{"formula": "ferroelectric orthorhombic hafnium dioxide", "xc": "DFT (r2SCAN)", "r2SCAN product of volumetric thermal expansion coefficient and isothermal bulk modulus at 300 K [MPa/K]": 4.31}
{"formula": "tetragonal KOH·2H₂O", "sg": "P4mm", "xc": "r2SCAN+rVV10", "r2SCAN product of volumetric thermal expansion coefficient and isothermal bulk modulus at 300 K [MPa/K]": 3.05}
{"formula": "alpha-magnesium dihydride", "sg": "P4₂/mnm", "xc": "DFT (r2SCAN)", "r2SCAN product of volumetric thermal expansion coefficient and isothermal bulk modulus at 300 K [MPa/K]": 1.12}
{"formula": "elpasolite K₂LiAlF₆", "xc": "DFT (r2SCAN)", "r2SCAN product of volumetric thermal expansion coefficient and isothermal bulk modulus at 300 K [MPa/K]": 5.16}
{"formula": "CaLaAu2Ge2", "sg": "P-3m1", "xc": "DFT (r2SCAN)", "r2SCAN product of volumetric thermal expansion coefficient and isothermal bulk modulus at 300 K [MPa/K]": 2.20}
{"formula": "tetragonal ZnNi₂F₆", "sg": "P4₂/mnm", "xc": "DFT (r2SCAN)", "r2SCAN product of volumetric thermal expansion coefficient and isothermal bulk modulus at 300 K [MPa/K]": 2.67}
{"formula": "trigonal trimagnesium diarsenide", "xc": "DFT (r2SCAN)", "r2SCAN product of volumetric thermal expansion coefficient and isothermal bulk modulus at 300 K [MPa/K]": 3.03}